DFT results

trigonal ZrPtS2Se2 (P-3m1, no. 164) by HSE06+D3(BJ) (remark: without LO-TO splitting) → highest zone-center phonon frequency 350 cm-1
monoclinic YCuZn (C2/m, no. 12) by r2SCAN+rVV10 → volume 18.3 Å³/atom
SrCaAgP (F-43m) by PBEsol → shear modulus (Hill average) 27.67 GPa, Young's modulus (Hill average) 69.73 GPa, elastic constant C11 102.1 GPa, elastic constant C12 21.59 GPa, elastic constant C44 21.44 GPa, Poisson's ratio (Hill average) 0.260
cubic YZrF6 (Fm-3m, no. 225), under uniaxial strain of +1.5% in the [110] direction by PBEsol → volume 19.4 Å³/atom
orthorhombic Sr2CuSi (Amm2, no. 38) by r2SCAN → phonon-limited resistivity at 300 K 49.6 μΩ cm
TiMoGeC3 (P3m1) by LAK → density of states within about 0.4 eV of the Fermi level 0.155 states/eV per atom
rhombohedral Cu2HfBr6 (R-3, no. 148) by OFR2 → volume 26.1 Å³/atom
rhombohedral YCd2AsO6 (R3, no. 146) by SevenNet-l3i5+D3(BJ) (machine-learned potential) → shear modulus (Hill average) 64.47 GPa, Young's modulus (Hill average) 169.7 GPa, elastic constant C11 283.1 GPa, elastic constant C12 141.3 GPa, elastic constant C13 109.7 GPa, elastic constant C33 167.5 GPa
trigonal Ba2SH2 (P-3m1, no. 164) by SCAN+rVV10 → volume 25.5 Å³/atom
hexagonal KCsS (P63/mmc, no. 194) by r2SCAN (remark: doubtful) → hole mass (harmonic mean over directions) 1.281 m_e
trigonal ZrV3In2C2 (P3m1, no. 156) by HSE06 → density of states within about 0.2 eV of the Fermi level 0.427 states/eV per atom
trigonal TiSnPtS6 (P3m1, no. 156) by PET-MAD-S 1.6+D3(BJ) (machine-learned potential) → volume 20.1 Å³/atom
rhombohedral CaLaTi2O6 (R32, no. 155) by SevenNet-l3i5 (machine-learned potential) → formation energy -3.21 eV/atom
tetragonal GaAl5As6 (P-4m2, no. 115) by PBEsol → volume 22.9 Å³/atom
triclinic TiGe3N4O2 (P1, no. 1) by HSE06 → longitudinal speed of sound in a polycrystal 6.381 km/s, transverse speed of sound in a polycrystal 3.671 km/s, elastic Debye temperature 496.4 K
GeTe2 (P63mc) by LDA → volume 25.9 Å³/atom